DFT results

## ThNi2Si2 (I4/mmm), (103) surface, no spin
DFT (r2SCAN) results
surface energy: 1.53 J/m2

## Na2BeF4 (Ama2), (010) surface
DFT (r2SCAN) results
surface energy: 0.42 J/m2

## triclinic CuAl₃SiAs₄Se (P1, triclinic), (13̄0) facet
DFT (r2SCAN) results
surface energy: 0.77 J/m2

## BeGeP$_2$(101) (No. 51)
DFT (r2SCAN) results
surface energy: 0.99 J/m2

## GaSe (gallium selenide) (No. 164), (0001)-oriented surface
r²SCAN+rVV10 results
surface energy: 0.12 J/m2

## CaCoN (calcium cobalt nitride) (No. 131), (102)-oriented surface
DFT (r2SCAN) results
surface energy: 1.46 J/m2

## CuNaRb$_3$SiAs$_3$(21$\bar{3}$0) (No. 174)
r²SCAN+rVV10 results
remark: perhaps lowered by a distortion
surface energy: 0.46 J/m2

## MgAl3 (P3m1), (01-13) surface
DFT (r2SCAN) results
surface energy: 0.84 J/m2